{"formula": "YLuV2Se8", "sg": "I-4, No. 82", "xc": "LDA", "remark": "doubtful: the cell and its end members may not have kept one structure", "ΔE_mix vs. I41/a YVSe4 and I41/a LuVSe4 [meV per atom]": 0.354}